Computed values

With optB88-vdW//r2SCAN+rVV10, we obtain for an inhibitor layer of aniline (bound by aniline → C6H6N* + H*, opening a bond of the surface) on dried amorphous SiO2, with strained, exposed Si and 1.4 free OH per nm² (1.45 nm² cell) (remark: r2SCAN+rVV10 missed its lab check on layers' densities and losses; one patch of a glass that a learned potential made; sensitive to the site; the slab has a lower form) a ΔE per molecule added, θ = 0 → 0.7 nm⁻² of -2.59 eV.